Simulation summary

At the DD-PBE0 level, self-trapped holes (a peroxide at charge +2) in amorphous InGaZnO4 (cooled at 270 K/ps) (on atoms within a few Å of an O site at the top of the valence band, originally bonded to Zn at 1.94 Å, Zn at 1.99 Å, Zn at 2.00 Å, In at 2.22 Å) (remark: a learned potential made the glass; not checked against measurements, and a related check on crystals missed; a single hole may be bound too weakly; one site in one model; includes a lasting rearrangement of the glass) shows a transition level below conduction band (+2/+1) of 1.71 eV, a transition level below conduction band (+1/0) of 2.64 eV, a transition level above valence band (+2/+1) of 1.87 eV and a transition level above valence band (+1/0) of 0.95 eV.